First-principles data

Mg₂SiO₄ in P3̄m1, +2% equibiaxial strain in (0001) by DFT-r2SCAN -> low-frequency dielectric constant 8.8 [experiment: unstrained Mg2SiO4 (forsterite, Pnma): static permittivity 6.2 (298 K)]
H₄MgCdO₄ in P1 by DFT-PBEsol -> low-frequency dielectric constant 8.1
LiIrSe₂ (lithium iridium selenide) in R3̄m, -1.5% equibiaxial strain in (112̄0) by DFT-PBEsol (remark: doubtful) -> low-frequency dielectric constant 32.2
Ac₂O₃ (actinium oxide) in P3̄m1 by DFT-PBEsol -> low-frequency dielectric constant 24.6
LiTiRhPb intermetallic in F4̄3m, at a pressure of 10 GPa by DFT-PBEsol -> low-frequency dielectric constant 31.8
ScZnRhO4 in Imma by DFT-r2SCAN (remark: doubtful) -> low-frequency dielectric constant 13.2
Al₂AsPSe₈ in C2 by r2SCAN+D3(BJ) (remark: doubtful: it relaxed to a cell whose proportions differ from the given one's by over 8%) -> low-frequency dielectric constant 7.7
RaSrMgMoO6 in F-43m, on the lattice of BaSrMgMoO6 by r2SCAN+D3(BJ) -> low-frequency dielectric constant 23.9
K₂CaCl₄ (potassium calcium chloride) in C2/m, -1% equibiaxial strain in (010) by DFT-r2SCAN -> low-frequency dielectric constant 6.3
MgB2C2 in Pnnm, +5.4% shear strain between [010] and [001] by r2SCAN+D3(BJ)-ATM -> low-frequency dielectric constant 12.0
Rb₂PdF₂IBr in Pm by DFT-r2SCAN (remark: doubtful) -> low-frequency dielectric constant 6.6
SrAgO₂ (strontium silver oxide) in C2/m, uniaxial strain ε = -1.2% along [001] by DFT-r2SCAN (remark: doubtful) -> low-frequency dielectric constant 17.6